PBEsol gives neutral interstitial F (F$_{\mathrm{i}}$) in rhombohedral ScLaBiFeO$_6$ (space group R3) (supercell size: 30 atoms) (remark: not the ground state) a net μ$_{spin}$ per cell of 8 μ_B and a maximum local spin moment of 3.733 μ_B.

PBEsol predicts that the (110) face of tetragonal AgO$_4$I (space group I$\bar{4}$2m) (11.1 Å thin film) has an ionization energy of 6.9 eV.

PET-MAD-S 1.6+D3(BJ) (machine-learned potential) gives rhombohedral NaLiTiMoO$_6$ (space group R3) a bulk modulus B$_0$ of 99 GPa.

PBEsol predicts that AgSbSe2 (space group P4/mmm) has a density of electronic states g(E) within roughly 0.4 eV on either side of the Fermi level of 0.360 states/eV per atom.

revTPSS predicts that the (110) face of zinc blende SiGe (film thickness: 9.8 Å, termination: H) has an E$_{vac}$ − E$_{CBM}$ of 3.5 eV.

PBEsol predicts that the (11$\bar{2}$0) face of L11 CuNi (7.4 Å thin film) has a nearest-neighbor distance averaged over all atoms of 2.402 Å, a film thickness (nucleus to nucleus) of 6.165 Å and a smallest interatomic separation of 2.346 Å.

PBEsol gives a neutral missing Se atom (V$_{\mathrm{Se}}$) (next to 2 Hf and 1 Ta) in a sheet of HfZrTaSe$_6$ (supercell size: 27 atoms) a distance between the outermost atomic planes of 3.463 Å, a mean outward NN displacement Δr around the defect of 0.332 Å and a maximum host-atom displacement of 0.410 Å.

r2SCAN gives tetragonal Co$_2$Cu (space group I4/mmm) a magnetic moment per atom of 1.2 Bohr magnetons per atom.

PBEsol+D3 predicts that orthorhombic Na$_2$AlGaF$_8$ (space group Amm2) has a calculated bandgap of 5.7 eV.

r²SCAN0 predicts that wurtzite BP has a calculated largest eigenvalue gap in the neighborhood of the Fermi level of 2.335 eV and a calculated energy gap between occupied and unoccupied states of 2.335 eV. In experiments on BP (F-43m), the band gap is 2.0 eV (298 K).

PBEsol gives a 2D slab of Si$_4$H (outermost H replaced by F) an E$_{vac}$ − E$_{CBM}$ of 5.8 eV.

PBE predicts that a neutral missing Lu atom (V$_{\mathrm{Lu}}$) in AlB2-type LuSi$_2$ (36-atom host supercell, Si-rich regime) has a defect formation enthalpy ΔH$_f$ of 1.4 eV.

PBEsol predicts that the (101) face of tetragonal KAlTe$_2$ (space group I4/mcm) (10.7 Å thin film) has a nearest-neighbor distance averaged over all atoms of 2.802 Å, a film thickness (nucleus to nucleus) of 9.322 Å and a smallest interatomic separation of 2.469 Å.

LDA gives the (0001) face of β-Si$_3$N$_4$ (4.4 Å thin film) an ionization energy of 6.2 eV.

PET-OMat-S+D3(BJ) (machine-learned potential) gives a neutral missing W atom (V$_{\mathrm{W}}$) (next to 6 Se) in trigonal W$_2$Se$_3$Te (space group P3m1) (24-atom cell, chemical potentials of the pure elements) a defect formation enthalpy ΔH$_f$ of 4.3 eV.

PBE predicts that the (110) face of tetragonal HfTiO$_4$ (space group I4$_1$md) (7.1 Å thin film) (remark: doubtful: it includes the strain energy of another functional's geometry) has a γ$_{surf}$ of 0.9 J/m².

r2SCAN gives the (110) surface of Y2Sc3N5 (space group I4/mmm) (7.0 Å film) (remark: doubtful: it includes the strain energy of another functional's geometry) a γ$_{surf}$ of 1.1 J/m².

PET-MAD-S 1.6 (machine-learned potential) gives IrCuAl2 (space group P4/mmm) a C44 of 116.5 GPa.

PBE+D3(BJ) predicts that a 2D slab of Janus SnSSe (2L) (remark: doubtful) has an E$_{vac}$ − E$_{CBM}$ of 5.5 eV.

PBEsol predicts that monoclinic HfZrSi$_2$O$_8$ (space group Pm) has a m$_e$* of 1.87 m₀.

PET-MAD-S 1.6 (machine-learned potential) gives the (001) face of testibiopalladite (PdSbTe) (6.6 Å thin film) a γ$_{surf}$ of 0.4 J/m².

r2SCAN gives orthorhombic SrEuSiGe$_3$ (space group Imm2) (remark: doubtful: it includes the strain energy of another functional's geometry) a mixing energy relative to SrEuGe$_4$ and SrEuSi$_4$ in the I$\bar{4}$m2 structure of 5.041 meV atom⁻¹.

LDA predicts that the (001) face of cubic ZrGe (space group Fm$\bar{3}$m) (5.4 Å thin film) has a density of electronic states g(E) within roughly 0.2 eV on either side of the Fermi level of 0.422 states/eV per atom.

PBEsol gives the (101) face of tetragonal BaCo$_2$As$_2$ (space group I4/mmm) (11.0 Å thin film) (remark: doubtful) a maximum local spin moment of 0.028 μ_B.